First-principles data

[HSE06 + SOC] chalcopyrite ZnGeSb2 [I-42d], holes: peak relaxation-time-normalized power factor at 300 K with S at least 100 μV K⁻¹ in absolute value = 4.0 ×10¹⁰ W/(m K² s), peak relaxation-time-normalized power factor at 600 K with S at least 100 μV K⁻¹ in absolute value = 12 ×10¹⁰ W/(m K² s), peak relaxation-time-normalized power factor at 900 K with S at least 100 μV K⁻¹ in absolute value = 30 ×10¹⁰ W/(m K² s)
[r2SCAN] RbYbO2 [R-3m]: vibrational free energy at 50 K = 44 meV per atom, vibrational free energy at 100 K = 41 meV per atom, vibrational free energy at 200 K = 26 meV per atom, vibrational free energy at 298 K = 1 meV per atom, vibrational free energy at 600 K = -115 meV per atom, vibrational free energy at 1000 K = -326 meV per atom